Computed values

r²SCAN run on CsH₃As₄O₁₂ (P1) finished: mean atoms-in-molecules (AIM) charge on Cs = 0.93 e, mean atoms-in-molecules (AIM) charge on H = 0.65 e, mean atoms-in-molecules (AIM) charge on As = 2.87 e, mean atoms-in-molecules (AIM) charge on O = -1.20 e